r2SCAN on r2SCAN+rVV10 geometries gives an unsupported 6-cation-layer ZrO₂ (001) slab cleaved from the monoclinic P21/c phase (2×1 cell, bare, doped with 1 La for Zr and 1 interstitial H per 54 Å² cell, dopants in the outermost cation layer) (remark: not checked against measurements) an energy to dissolve hexagonal La₂O₃ along with H₂O in the host and precipitate monoclinic ZrO₂ of -1.903 eV per La and a change in E_vac(dopant side) − E_vac(far side) due to doping of -1.06 eV. one-shot HSE06 on r2SCAN+rVV10 orbitals and geometries gives a free-standing (111) film of 6 cation layers cut from monoclinic (P21/c) HfO2 (bare, doped with 2 La for Hf and 1 O vacancy per 49 Å² cell, dopants in the second cation layer) (remark: not checked against measurements) a solution energy E_sol of La from hexagonal La₂O₃, with release of monoclinic HfO₂ of 0.136 eV per La. LDA on r2SCAN+rVV10 geometries gives an unsupported 6-cation-layer Hf₀.₅Zr₀.₅O₂ (1̄11) slab cleaved from the monoclinic P21/c phase (Hf and Zr in alternate planes, with 2 H2O taken up on each face, doped with 1 La for Hf and 1 interstitial H per 44 Å² cell, dopants in the second cation layer at the face with the higher vacuum level before doping) (remark: not checked against measurements) an energy to dissolve hexagonal La₂O₃ along with H₂O in the host and precipitate monoclinic HfO₂ of 0.350 eV per La.